r²SCAN run on Co12 Li2 Ni7 in No. 10 (remark: the magnetic order is undecided) finished: maximum atomic magnetic moment μ_max = 2.02 Bohr magnetons, saturation magnetic polarisation Js = 1.33 T, abs((N_↑ − N_↓)/(N_↑ + N_↓)) at EF = 59 %, energy of the lowest non-ferromagnetic order relative to the ferromagnetic state = 0.0 meV per magnetic atom
r²SCAN run on zirconium titanate in No. 15 finished: ΔHf = -3.5 eV per atom [expt.: ZrTiO4 (Pbcn): formation enthalpy -2024.1 kJ/mol, or -3.4964 eV/atom (298 K)]
HSE06 run on As4 In5 Sb1 in No. 82 finished: atomic volume = 30 Å³ per atom
r²SCAN run on Mo1 N3 V1 in No. 63, (010) face finished: specific surface energy = 1.1 J/m²